First-principles data

triclinic Li3V5O10 in P-1 / r2SCAN+U / ρ 3.99 g/cc / decomposition energy (negative if stable) 57 meV/atom